Calculated properties

compound; symmetry; case; theory; remark; electron effective mass [m0]
SbBN2; No. 146; -; PBE+D3(BJ); -; 1.24
Ta3SbO10; No. 25; -1.2% strain applied along the [001] axis; GGA-PBEsol; -; 0.61
MgGe2O5; No. 2; -; LDA; -; 0.31
ordered Ba0.5Ca0.5HfO3; No. 123; -; GGA-PBE; -; 0.49
theta-Al2O3; No. 12; +2% strain applied along the [001] axis; mBJ; -; 0.43
MoS2; -; isolated sheet, biaxial strain ε∥ = +2.4%; non-SCC DFTB+LJ (tight binding); -; 0.57
ordered Ga0.5Al0.5P0.25As0.75; No. 8; -; PBE+D3(BJ); -; 0.09
Zn2MgTe3; No. 44; (001)-plane biaxial strain: +1%; GGA-PBEsol; -; 0.11
ordered Mg0.5Zn0.5O; No. 166; (0001)-plane biaxial strain: +1%; mBJ; -; 0.38
ordered Ba0.5Sr0.5TeO3; No. 6; -; GGA-PBE; -; 1.40
ordered Na0.5Li0.5Ge; No. 15; -; GGA-PBE; doubtful: the gap is so narrow that the bands may be inverted; 0.53
Ti2SnHfO8; No. 3; -; GGA-PBEsol; -; 1.23